Calculated properties

Within r²SCAN, Al3 C3 Mn4 Mo2 (space group C2/c) is found to have a magnetization of 0.009 T and a spin polarisation at the Fermi level of 2 %.
Ag2 Pt1 Zn5 (space group I4/mmm) was studied in r²SCAN, where its V_zz(Ag) equals 3.91 ×10²¹ V/m² and its η_Q(Ag) equals 0.00.